Simulation summary

Task: estimate the SCAN result for GaAlAsSb (P3m1).
Answer: hole mass (harmonic mean over directions) 0.154 m_e